Calculated properties

Q: What does DFT-r2SCAN give for SrF2 (#225) (fluorite, sheared on the (111) plane in the [11-2] direction, all other stresses relaxed to zero) (remark: past the first instability in r2SCAN)?
A: The shortest Sr-F distance (among the unstrained crystal's neighbours, at the highest stress) is 2.41 Å, the longest Sr-F distance (among the unstrained crystal's neighbours, at the highest stress) is 2.83 Å, the shortest F-F distance (among the unstrained crystal's neighbours, at the highest stress) is 2.47 Å and the longest F-F distance (among the unstrained crystal's neighbours, at the highest stress) is 3.24 Å.